Computed values

With DFT (LDA), we obtain for a Ti substitutional on Bi in Bi2Se3 (bismuth selenide) in #167 (1 out of 12) a net spin magnetic moment per cell of 1 μ_B and a highest spin magnetic moment among all atomic sites of 0.758 μ_B.

With DFT-PBEsol, we obtain for a neutral Ge-on-Si antisite defect in MoGeSi in #129 (24 atoms per supercell, pure elements as reference) an E_form of 0.76 eV.

Calculations on a Zn substitutional on Pt (site 3 of 4) in MoPt9In2 in #123 (1 out of 18) with PET-MAD-S 1.6 (machine-learned potential) yield a substitutional energy of 0.06 eV.

Calculations on ZrAu3 in Pmmn with hybrid DFT (HSE06) yield a calculated band gap of 0.00 eV.

With r²SCAN-L, we obtain for Ge2TeS3 in C2 an effective mass of electrons of 0.70 mₑ.

With PET-OMAD-S (machine-learned potential), we obtain for a neutral Mg-site vacancy (next to 8 Mg, 2 Sr and 2 Zn) in SrMg4Zn in #51 (24 atoms per supercell, pure elements as reference) an E_form of 0.85 eV.

With rVV10, we obtain for a neutral In-site vacancy (site 5 of 6) in ordered In0.75Ga0.25Se0.5S0.5 in #156 (supercell of 48 atoms) (remark: doubtful) a net spin magnetic moment per cell of 0.333 μ_B and a highest spin magnetic moment among all atomic sites of 0.031 μ_B.

With DFT-PBEsol, we obtain for Zr3IrGa5 (10-10) in #189 (slab thickness = 11.5 Å) an average DOS within approximately ±0.2 eV of the Fermi level of 0.298 states/eV per atom.

Calculations on Na3Mg2BiO6 in C2/m with DD-r²SCANH (remark: doubtful) yield a calculated largest gap near EF of 4.970 eV.

Calculations on ordered Zr2FePtSb0.5As1.5 in #5 with MACE-MPA-0 (machine-learned potential) yield a shear modulus (VRH average) of 51.15 GPa, a polycrystalline Young's modulus (Hill) of 137.8 GPa, a maximum zone-centre vibrational frequency of the computational cell of 253.1 cm-1, a formation energy referenced to the I-42d phases of Zr2FePtSb2 and Zr2FePtAs2 of 11.41 meV/atom, a Poisson's ratio (Hill) of 0.347 and a polycrystalline longitudinal sound velocity of 4.927 km/s.

With DFT-PBEsol, we obtain for La4ZrTi3Si4 in I-42m a formation energy from the elements of -0.60 eV/atom.

Calculations on CaLa2Ir (11-20) in #166 (slab thickness = 6.2 Å) with BEEF-vdW yield an average DOS within approximately ±0.2 eV of the Fermi level of 1.228 states/eV per atom.